According to r2SCAN+rVV10 and r2SCAN, WMo2Se2S4 (#156) has a phonon frequency ω of the mode with the highest Raman intensity of 248 cm⁻¹, a percentage share of the strongest Raman line in the spectrum's area of 37, a scattering efficiency of the most intense Raman band of 1600 ×10⁻⁹ per cm per sr, a total Raman scattering efficiency of 4300 ×10⁻⁹ per cm per sr and a ⟨ε∞⟩ of 11.27. Experiment gives LiNbO3 (R3c) an electronic permittivity of 4.5 (single crystal, at 1060 nm, square of refractive index at 1.06 um). According to r2SCAN, ferroelectric LiNbO3 has a phonon frequency ω of the mode with the highest Raman intensity of 629 cm⁻¹, a percentage share of the strongest Raman line in the spectrum's area of 21, a scattering efficiency of the most intense Raman band of 1100 ×10⁻⁹ per cm per sr, a total Raman scattering efficiency of 5400 ×10⁻⁹ per cm per sr and a ⟨ε∞⟩ of 4.90. According to r2SCAN, orthorhombic LaGaO3 (Pnma) has a phonon frequency ω of the mode with the highest Raman intensity of 105 cm⁻¹, a percentage share of the strongest Raman line in the spectrum's area of 28, a scattering efficiency of the most intense Raman band of 110 ×10⁻⁹ per cm per sr, a total Raman scattering efficiency of 380 ×10⁻⁹ per cm per sr and a ⟨ε∞⟩ of 4.63. According to r2SCAN+rVV10 and r2SCAN, KP (#19) has a phonon frequency ω of the mode with the highest Raman intensity of 143 cm⁻¹, a percentage share of the strongest Raman line in the spectrum's area of 21, a scattering efficiency of the most intense Raman band of 150 ×10⁻⁹ per cm per sr, a total Raman scattering efficiency of 750 ×10⁻⁹ per cm per sr and a ⟨ε∞⟩ of 5.71. At the r2SCAN level, AgBiSCl2 (Cmcm) shows a phonon frequency ω of the mode with the highest Raman intensity of 283 cm⁻¹, a percentage share of the strongest Raman line in the spectrum's area of 45, a scattering efficiency of the most intense Raman band of 2600 ×10⁻⁹ per cm per sr, a total Raman scattering efficiency of 5700 ×10⁻⁹ per cm per sr and a ⟨ε∞⟩ of 6.29. According to r2SCAN, Fe2TiGa (Fm-3m) (remark: In frozen waves, with the same functional and other k-points, the mode nearest to the one at 117 cm⁻¹ lies at 128, so that frequency is doubtful) has a phonon frequency ω of the mode with the highest Raman intensity of 117 cm⁻¹. According to r2SCAN, Ca2CuZn2P3 (#194) has a phonon frequency ω of the mode with the highest Raman intensity of 77 cm⁻¹, a percentage share of the strongest Raman line in the spectrum's area of 34, a scattering efficiency of the most intense Raman band of 1200 ×10⁻⁹ per cm per sr, a total Raman scattering efficiency of 3500 ×10⁻⁹ per cm per sr and a ⟨ε∞⟩ of 10.30. According to r2SCAN, Mg3ZnO4 (P4/mmm) has a phonon frequency ω of the mode with the highest Raman intensity of 623 cm⁻¹, a percentage share of the strongest Raman line in the spectrum's area of 51, a scattering efficiency of the most intense Raman band of 8.5 ×10⁻⁹ per cm per sr, a total Raman scattering efficiency of 17 ×10⁻⁹ per cm per sr and a ⟨ε∞⟩ of 3.40. At the r2SCAN level, YNiSb (F-43m) shows a phonon frequency ω of the mode with the highest Raman intensity of 166 cm⁻¹, a percentage share of the strongest Raman line in the spectrum's area of 92, a scattering efficiency of the most intense Raman band of 12000 ×10⁻⁹ per cm per sr, a total Raman scattering efficiency of 13000 ×10⁻⁹ per cm per sr and a ⟨ε∞⟩ of 16.68. According to r2SCAN, zincblende Ge0.5Si0.5 has a phonon frequency ω of the mode with the highest Raman intensity of 416 cm⁻¹, a percentage share of the strongest Raman line in the spectrum's area of 100, a scattering efficiency of the most intense Raman band of 11000 ×10⁻⁹ per cm per sr, a total Raman scattering efficiency of 11000 ×10⁻⁹ per cm per sr and a ⟨ε∞⟩ of 12.95. At the r2SCAN level, SrTiGe2O7 (#5) shows a phonon frequency ω of the mode with the highest Raman intensity of 535 cm⁻¹, a percentage share of the strongest Raman line in the spectrum's area of 14, a scattering efficiency of the most intense Raman band of 93 ×10⁻⁹ per cm per sr, a total Raman scattering efficiency of 680 ×10⁻⁹ per cm per sr and a ⟨ε∞⟩ of 3.94. According to r2SCAN, beta-Na2ThF6 has a phonon frequency ω of the mode with the highest Raman intensity of 459 cm⁻¹, a percentage share of the strongest Raman line in the spectrum's area of 46, a scattering efficiency of the most intense Raman band of 21 ×10⁻⁹ per cm per sr, a total Raman scattering efficiency of 46 ×10⁻⁹ per cm per sr and a ⟨ε∞⟩ of 2.29.